Computed values

r2SCAN molecular dynamics gives the recoil ejection of GeCl2 from the surface of initially bare Ge(100), with buckled dimers (p(2×2)), then modified (added Cl: 12.5 per nm²) (kick along the outward normal to the group GeCl2 as a whole, which has 2 Ge-Ge bonds to the surface and whose Ge lies 1.46 Å below the highest atom, 1.28 nm² cell at 0 K, one trajectory after a recoil of 3.313 eV) a net restoring force F acting on the recoiling GeCl2 at 24.79 fs of 1.87 eV/Å, a net restoring force F acting on the recoiling GeCl2 at 56.02 fs of 1.93 eV/Å, a net restoring force F acting on the recoiling GeCl2 at 96.21 fs of 1.32 eV/Å, a net restoring force F acting on the recoiling GeCl2 at 149.79 fs of 0.31 eV/Å, a net restoring force F acting on the recoiling GeCl2 at 216.77 fs of 0.24 eV/Å and a net restoring force F acting on the recoiling GeCl2 at 297.15 fs of 0.13 eV/Å.